Simulation summary

According to r²SCAN ΔSCF on r²SCAN+rVV10 geometries, a Cl atom (bonded to 2 Zn of the surface) of reacted AlMe2Cl (split into C2H6Al (on F, O and Zn) and Cl (on Zn)) on fluorinated wurtzite ZnO(10$\bar{1}$0) (F coverage 11.9 nm⁻²) (at a coverage of 0.75/nm²) (remark: not checked against measurements; the surface is metastable, as it has a lower form; other products may be lower) has a core-level Cl 2p3/2 binding-energy shift (relative to Cl bonded to Al in gaseous AlMe2Cl) of 0.10 eV, an initial-state part of the Cl 2p3/2 shift (relative to Cl bonded to Al in gaseous AlMe2Cl) of 1.72 eV and a final-state (screening) part of the Cl 2p3/2 shift (relative to Cl bonded to Al in gaseous AlMe2Cl) of -1.62 eV.
According to r²SCAN ΔSCF on r²SCAN+rVV10 geometries, a Cl atom (in Cl5W; bonded to W; Cl-W 2.26 Å; one of 2 alike) of reacted WCl6 (split into Cl5W (on Hf and O) and Cl (on Hf)) on clean ($\bar{1}$11)-oriented monoclinic HfO$_{2}$ surface (at a coverage of 0.76/nm²) (remark: not checked against measurements; other products may be lower; less sure, as electrons probably drifted into a level that the hole pulls down) has a core-level Cl 2p3/2 binding-energy shift (relative to Cl bonded to W in gaseous WCl6) of -1.15 eV and a final-state (screening) part of the Cl 2p3/2 shift (relative to Cl bonded to W in gaseous WCl6) of -0.95 eV.